Simulation summary

GAM predicts that monoclinic CaYLiS₃ (C2/m) (remark: doubtful: it includes the strain energy of another functional's geometry) has a formation enthalpy of -1.58 eV/atom. DFT (PBEsol) predicts that rhombohedral BSiPN₄ (R3) has a mean atomic volume of 11.8 Å^3/atom. r2SCAN+D3(BJ) predicts that orthorhombic BaMo₂O₄ (Cmcm) has a mean atomic volume of 12.4 Å^3/atom. HSE12s predicts that triclinic CuNb₂S₅O (P1) has a density of states within about 0.2 eV of the Fermi energy of 0.196 states/eV per atom. HISS predicts that MgHfF6 (Fm-3m) has a computed electronic band gap of 10.86 eV. HISS gives Cu2SiTe3 (Imm2) (remark: doubtful) a computed electronic band gap of 0.30 eV. hybrid DFT (HSE06) predicts that ZrTiN2 (C2/m) has a density of states within about 0.4 eV of the Fermi energy of 0.318 states/eV per atom and a max. Γ phonon freq. (computed cell) of 539.1 cm-1. r2SCAN+rVV10 gives monoclinic InSiTe₃ (C2/m) an average electron effective mass of 0.50 m_e. DFT-LDA gives orthorhombic Rb₂TlNO₄ (Imm2) (remark: doubtful) a m_h* (harmonic average over directions) of 1.996 m_e. DFT (r2SCAN) gives monoclinic SnV₂O₆ (C2/c) (remark: without LO-TO splitting) an ω_max(Γ) of 907 cm-1. HISS gives Cu4Ag4Ge (I4/mmm) a computed electronic band gap of 0.00 eV. SevenNet-0 (machine-learned potential) predicts that monoclinic ordered Ba₀.₂Ca₀.₈O (C2/m) has a B_0 of 85 GPa.